Computed values

We ran r2SCAN+rVV10 on C20H20AgF6N4P [I-4, tetragonal] and found that its electron DOS mass mde is 3.6 mₑ, its Nc at 300 K is 1.7e+20 cm⁻³, its energy difference between the first and second conduction bands is 0.01 eV, its DOS effective mass m*_DOS (holes) is 24 mₑ, its Nv at 300 K is 2.9e+21 cm⁻³ and its energy spacing of the two uppermost valence bands is 0.72 eV.
We ran r²SCAN on BaCr2O7 [C2/c, monoclinic] and found that its electron DOS mass mde is 8.5 mₑ, its Nc at 300 K is 6.2e+20 cm⁻³, its energy difference between the first and second conduction bands is 0.00 eV, its mh* is 24 mₑ, its DOS effective mass m*_DOS (holes) is 13 mₑ and its Nv at 300 K is 1.2e+21 cm⁻³.
We ran r2SCAN+U on Sr3Ce(CO3)3(PO4) [R3m, rhombohedral] and found that its electron DOS mass mde is 24 mₑ, its Nc at 300 K is 2.9e+21 cm⁻³, its CB1–CB2 separation within the CBM spin channel is 0.03 eV, its exchange splitting between the conduction band minima of the two spin channels is 0.89 eV, its DOS effective mass m*_DOS (holes) is 26 mₑ and its Nv at 300 K is 3.4e+21 cm⁻³.
We ran r²SCAN on CaBeSbH [P3m1, trigonal] and found that its electron DOS mass mde is 1.4 mₑ, its Nc at 300 K is 4e+19 cm⁻³, its energy difference between the first and second conduction bands is 0.94 eV, its mh* is 0.40 mₑ, its DOS effective mass m*_DOS (holes) is 0.71 mₑ and its Nv at 300 K is 1.5e+19 cm⁻³.